Simulation summary

At the r²SCAN+rVV10 level, a surface Si atom (bonded to Cl and 2 Si, and to C of the adsorbate; 1.8 Å below the adsorbate-free surface's top heavy atom) beside reacted CF3COOH (inserted into a surface Si-Si bond) on Si(100)-(2×1):Cl with Cl–Si–Si–Cl dimers (at a coverage of 0.85/nm²) (remark: other products may be lower) shows an internuclear distance of the silicon-chlorine bond of 2.04 Å, a d_min(Si–Si) of 2.34 Å, a longest Si–Si bond length of 2.36 Å and a r(Si_surf–C_ads) of 1.93 Å.
At the r2SCAN level, cleavage along a (0001) plane doped with Mg at Ru sites in Ru (P6_3/mmc) (1 Mg per 4 primitive in-plane unit cells (planar density 3.95 × 10¹⁴ cm⁻²), electrically neutral cell, fracture plane between layers 2.13 Å apart, Mg inside the crystal before fracture) shows a Bader charge on Mg of 1.54 e, a closest Mg-Ru contact of 2.706 Å and a dilation normal to the plane of the sheet of 0.03 Å.
According to transition-state theory on rev-vdW-DF2//r²SCAN+rVV10, the reaction Ru(tmm)(CO)3 → Ru(tmm)(CO)2* + CO* (Ru(tmm)(CO)3 = tricarbonyl(trimethylenemethane)ruthenium) at a full inhibitor layer of butylamine (bound by BuNH2 → C4H10N* + ½ H2; 6.1 per nm²) on bare Cu(111) (1.48 nm² cell, gas at 10 Pa) (remark: not checked against measurements; a surface atom is drawn up, over an unknown barrier; from a constrained structure, not a true saddle; the final products' energy is unknown; with estimated vibrations) has a log10 of the net rate per site in s⁻¹ at 150 °C, for this reaction in the absence of competing ones of -56.3, a log10 of the net rate per site in s⁻¹ at 250 °C, for this reaction in the absence of competing ones of -45.7 and a log10 of the net rate per site in s⁻¹ at 350 °C, for this reaction in the absence of competing ones of -38.4.
At the LAK on r²SCAN geometries level, a Zn atom (bonded to 4 O at 1.91 to 1.99 Å) in a-In–Ga–Zn–O with cation ratio In:Ga:Zn = 5:1:3 (pristine structure from quench run 1) (remark: such values missed their lab check; a learned potential made the glass) shows a C_Q(⁶⁷Zn) of -14.5 MHz.